Computed values

| formula | symmetry | functional | result |
|---|---|---|---|
| Ti4N3 | Cmmm | GFN1-xTB (tight binding) | arithmetic mean of the Voigt and Reuss shear moduli 73.36 GPa; VRH Young's modulus 197.7 GPa; polycrystalline Poisson's ratio ν (Hill average) 0.348; longitudinal sound velocity v_l (polycrystalline) 7.705 km s⁻¹; shear sound speed (polycrystalline) 3.723 km s⁻¹; Θ_D (elastic) 569.5 K |
| triclinic ZnInAlSeTe3 | P1 | SevenNet-l3i5 (machine-learned potential) | arithmetic mean of the Voigt and Reuss shear moduli 16.22 GPa; VRH Young's modulus 41.10 GPa; polycrystalline Poisson's ratio ν (Hill average) 0.267; longitudinal sound velocity v_l (polycrystalline) 3.199 km s⁻¹; shear sound speed (polycrystalline) 1.804 km s⁻¹; Θ_D (elastic) 188.5 K |
| tetragonal BaMgAu2Zn | I-4m2 | MACE-MPA-0 (machine-learned potential) | arithmetic mean of the Voigt and Reuss shear moduli 17.82 GPa; VRH Young's modulus 47.31 GPa; stiffness matrix element C11 65.19 GPa; stiffness matrix element C12 34.90 GPa; stiffness matrix element C13 38.50 GPa; stiffness matrix element C33 56.78 GPa |
| rhombohedral BaCuSi2 | R-3m | PET-OMAD-S (machine-learned potential) | arithmetic mean of the Voigt and Reuss shear moduli 34.71 GPa; VRH Young's modulus 88.02 GPa; stiffness matrix element C11 107.3 GPa; stiffness matrix element C12 60.29 GPa; stiffness matrix element C13 30.96 GPa; stiffness matrix element C33 111.8 GPa |
| Ga2Al3Sb3As2 | Imm2 | PET-OMat-S (machine-learned potential) | arithmetic mean of the Voigt and Reuss shear moduli 32.13 GPa; VRH Young's modulus 80.13 GPa; polycrystalline Poisson's ratio ν (Hill average) 0.247; estimated Vickers hardness (empirical correlation) 4.851 GPa; longitudinal sound velocity v_l (polycrystalline) 4.625 km s⁻¹; shear sound speed (polycrystalline) 2.681 km s⁻¹ |
| tetragonal Y2GaSi2 | P4/mbm | PBEsol | arithmetic mean of the Voigt and Reuss shear moduli 55.06 GPa; VRH Young's modulus 135.0 GPa; stiffness matrix element C11 112.8 GPa; stiffness matrix element C12 55.70 GPa; stiffness matrix element C13 61.87 GPa; stiffness matrix element C33 170.1 GPa |
| tetragonal ordered In2P0.5As0.5Bi | P-42m | PBEsol | arithmetic mean of the Voigt and Reuss shear moduli 18.57 GPa; VRH Young's modulus 49.07 GPa; stiffness matrix element C11 62.96 GPa; stiffness matrix element C12 37.47 GPa; stiffness matrix element C13 36.70 GPa; stiffness matrix element C33 64.37 GPa |
| tetragonal TaIrCu2 | I4/mmm | PET-MAD-S 1.6 (machine-learned potential) | arithmetic mean of the Voigt and Reuss shear moduli 74.74 GPa; VRH Young's modulus 200.1 GPa; stiffness matrix element C11 304.0 GPa; stiffness matrix element C12 237.9 GPa; stiffness matrix element C13 154.2 GPa; stiffness matrix element C33 227.8 GPa |